Computed values

We ran HSE06 on Si on Ga's site with added H near the interface of Si3N4 on the polar faces of Al0.25Ga0.75N (3.2 Å into the Al0.25Ga0.75N from interface 1, the metal face, (0001), of Al0.25Ga0.75N against Si3N4) (remark: one site in one model; shallow levels aren't counted; the passivant doesn't stay bonded at the defect; its depth differs with its charge) and found that its stable defect charge at E<sub>F</sub> − E<sub>V</sub> = 0, with E<sub>V</sub> that of Al<sub>0.25</sub>Ga<sub>0.75</sub>N is 2 e and its stable defect charge state at E<sub>F</sub> = E<sub>C</sub> of Al<sub>0.25</sub>Ga<sub>0.75</sub>N is 0.00 e.
We ran HISS on interstitial oxygen near the interfaces of SiO<sub>2</sub> with the two polar faces of Al<sub>0.25</sub>Ga<sub>0.75</sub>N (0.5 Å into the amorphous SiO2 from interface 2, the N face, (000-1), of Al0.25Ga0.75N against SiO2, bonded to 1 Ga + 1 Si at charge +2, bonded to 1 Ga + 1 Si at charge -2) (remark: one site in one model; shallow levels aren't counted; includes a wider rearrangement of the stack; the defect moves or rebonds away from this site; its depth differs with its charge) and found that its stable defect charge at E<sub>F</sub> − E<sub>V</sub> = 0, with E<sub>V</sub> that of Al<sub>0.25</sub>Ga<sub>0.75</sub>N is 2 e and its stable defect charge state at E<sub>F</sub> = E<sub>C</sub> of Al<sub>0.25</sub>Ga<sub>0.75</sub>N is -2 e.